Calculated properties

At the HSE06 level, MnBeO$_{2}$ (I$\bar{4}$2d) (at the lattice parameters of BeCdO$_{2}$) shows a Hill shear modulus of 62.67 GPa, an isotropic Young's modulus in the Voigt–Reuss–Hill (VRH) scheme of 158.6 GPa, a single-crystal elastic constant C11 of 218.0 GPa, a single-crystal elastic constant C12 of 70.50 GPa, a single-crystal elastic constant C13 of 92.13 GPa and a single-crystal elastic constant C33 of 113.8 GPa.
At the PBEsol level, RbAuF6 (R-3) shows a calculated band gap of 2.25 eV.
At the r2SCAN level, magnesium indium selenide (P$\bar{4}$2m) shows a calculated minimum direct energy gap of 1.595 eV.
According to TASK, TiNi (P31m) (+2% [0001] uniaxial strain) (remark: doubtful: the average over energy may be far from the value at the Fermi level itself, and can even change the other way) has an electronic DOS in a window of about ±0.4 eV centered on the Fermi energy of 0.825 states/eV per atom.
At the r2SCAN level, MnCoHfSi2 (I-4m2) shows an electronic DOS in a window of about ±0.2 eV centered on the Fermi energy of 0.582 states/eV per atom, a Hill shear modulus of 92.47 GPa, an isotropic Young's modulus in the Voigt–Reuss–Hill (VRH) scheme of 240.2 GPa, a single-crystal elastic constant C11 of 295.0 GPa, a single-crystal elastic constant C12 of 155.0 GPa and a single-crystal elastic constant C13 of 144.3 GPa.
At the BEEF-vdW level, ordered SrMn$_{2}$Si$_{1.5}$Ge$_{0.5}$ (Amm2) (under 6 GPa) shows an electronic DOS in a window of about ±0.2 eV centered on the Fermi energy of 0.596 states/eV per atom, a DOS spin polarization near E$_{F}$ of -30.55 % and a largest on-site spin moment of 2.012 Bohr magnetons.
According to r2SCAN+rVV10, CdSn$_{3}$S$_{4}$ (P$\bar{4}$3m) has a median ħω of optical transitions of 4.042 eV.
At the PBEsol level, Ga$_{6}$InN$_{7}$ (R3m) (-0.5% [1$\bar{1}$00] uniaxial strain) shows a directionally averaged hole effective mass (harmonic mean) of 0.543 m_e, a strain energy of 0.256 meV per atom and a uniaxial stress (tension positive) of -1.248 GPa.